First-principles data

BiPd12Y2P (I4/mmm, No. 139) / MS-PBEl (remark: doubtful: it includes the strain energy of another functional's geometry) / ΔEf: -0.49 eV per atom
Na2Li2RhO4 (C2/m) / RPA@r2SCAN (remark: doubtful: it includes the strain energy of another functional's geometry) / ΔEf: -1.56 eV per atom
TiW5Ta (Fmm2, No. 42) / HSE06 / ΔEf: -0.02 eV per atom
PbHf3C2 (P63/mmc, No. 194) / r2SCAN / ΔEf: -0.94 eV per atom
GaAg2CuLa4 (R-3m, No. 166) / r2SCAN / ΔEf: -0.32 eV per atom
cubic TaPb2ScO6 / TPSS / ΔEf: -2.40 eV per atom
Ca2ZnO3 (P-3m1) / vdW-DF-C09 / ΔEf: -2.72 eV per atom
CdAl4Sb4S (R3m) / r2SCAN / ΔEf: -0.38 eV per atom
SnPbIn2Rb2 (P4mm, No. 99) / TM (remark: doubtful: it includes the strain energy of another functional's geometry) / ΔEf: -0.21 eV per atom
PtAgMo (Cmmm, No. 65) / LDA / ΔEf: 0.06 eV per atom
AgWHf (P4/nmm, No. 129) / LDA (remark: doubtful: it includes the strain energy of another functional's geometry) / ΔEf: -0.06 eV per atom
AgNi3Ti8 (P4/mmm, No. 123) / PET-OMat-S (machine-learned potential) / ΔEf: -0.25 eV per atom
RuNbTa2Zr2 (C2/m, No. 12) / BLYP (remark: doubtful: it includes the strain energy of another functional's geometry) / ΔEf: -0.24 eV per atom
In2SiO (I-42d, No. 122) / LDA (remark: doubtful: it includes the strain energy of another functional's geometry) / ΔEf: -0.48 eV per atom
Ta2Pb2O7 (C2/m, No. 12) / PBEsol / ΔEf: -2.25 eV per atom
IrCoRhV (Pmmm, No. 47) / RPA@PBEsol (remark: doubtful: it includes the strain energy of another functional's geometry) / ΔEf: -0.34 eV per atom